* Al2O3 (amorphous, 7.2 surface F per nm²), Cl atom (in a molecule with no bond to the surface; bonded to 2 F) of intact adsorbed ClF3, adsorbed at an areal density of 0.90/nm²: r²SCAN+rVV10 (remark: one small patch, and a learned potential made the glass; the surface is metastable, as it has a lower form; partly dissociated, with a bond stretched by over 18%; a bond of the surface opens) minimum Cl–F bond length 1.61 angstrom, Cl-F bond length (max) 1.62 angstrom, perpendicular height above the outermost heavy atom of the adsorbate-free substrate 0.7 angstrom